Calculated properties

bare copper(111) versus amorphous SiO2, OH coverage 4.1 nm⁻², initial uptake of (cyclopentadienyl)tris(dimethylamido)hafnium after the inhibitor trichloro(propyl)silane (100 Pa; a layer with a one-molecule gap in each cell wherever it stays), precursor pressure of 10 Pa | transition-state theory on r2SCAN+rVV10 (no better than guessing on published processes) (remark: this method missed its lab check on sticking probabilities; first steps on ideal surfaces, not a film's selectivity; one patch of a glass that a learned potential made; the slab has a lower form; this approach missed its lab check on selectivity; uptake on Cu(111) may be too high) | orders of magnitude by which uptake on Cu(111) is faster than on SiO2 at 150 °C 0.0 | orders of magnitude by which uptake on Cu(111) is faster than on SiO2 at 250 °C 0.0